Calculated properties

- Ba24CrHf5O36 (P-1): r²SCAN volume per atom 18.1 Å^3/atom
- BeAg2GeS4 (I-4, no. 82): DD-RSH-CAM with spin-orbit coupling theoretical E_gap 3.16 eV
- Al2Mg2S5 (P-3m1, no. 164): GW (G₀W₀@r²SCAN) theoretical E_gap 3.84 eV
- hafnium indium carbide MAX phase(10-10): r²SCAN E_vac − EF 3.89 eV